Calculated properties

Compound; Space group; Theory; Result
orthorhombic Au-Al compound Au₂Al; Pnnm; r2SCAN meta-GGA; cell volume per atom 16.4 Å³ per atom
orthorhombic Mg-Pt-Cu compound Mg₂Pt₃Cu₂; Cmmm; r2SCAN meta-GGA; "DOS at the Fermi level (SOC included) 0.31 per eV per atom; cohesion energy calculated with SO coupling 4.28 eV atom⁻¹"
cubic Ba-Sr-Rh-Au compound Ba₂Sr₆RhAu; Fm-3m; r2SCAN meta-GGA; "mean Ba Bader volume 59.0 Å3; mean Sr Bader volume 34.2 Å3; mean Rh Bader volume 65.4 Å3; mean Au Bader volume 61.4 Å3"
orthorhombic NbPS; Immm; r2SCAN meta-GGA; "Nb 4d partial density of states at the Fermi level per eV per Nb atom 1.00; P 3p partial density of states at the Fermi level per eV per P atom 0.11; S 3p partial density of states at the Fermi level per eV per S atom 0.15"